Calculated properties

PBEsol ΔSCF on r2SCAN+rVV10 geometries gives a C atom (bonded to 3 H and C; one of 4 alike) of intact adsorbed Hf(NEtMe)4 on bare MgO(100) (coverage 0.71 per nm²) (remark: its lab check passed, but had no case like this) a C 1s core ionization energy (relative to the vacuum level of the surface with no adsorbate, calibrated using one experimental peak) of 289.26 eV.

transition-state theory on HSE06-D3(BJ)//r2SCAN+rVV10 predicts that the reaction N-H* + HfCl4 → N-HfCl3* + HCl (first ligand exchange) on β-Si3N4(0001) with 6.0 NH2 and 6.0 NH per nm² (1.50 nm² cell) (remark: r2SCAN+rVV10 missed its lab check on barriers; a higher saddle may lie on the way; a lower path may exist; the products lie above the transition state) has a log10 of the surface reaction rate constant in s⁻¹, starting from the adsorbed state, at 100 °C of 2.4, a log10 of the surface reaction rate constant in s⁻¹, starting from the adsorbed state, at 200 °C of 4.6, a log10 of the surface reaction rate constant in s⁻¹, starting from the adsorbed state, at 300 °C of 6.1 and a log10 of the surface reaction rate constant in s⁻¹, starting from the adsorbed state, at 400 °C of 7.1.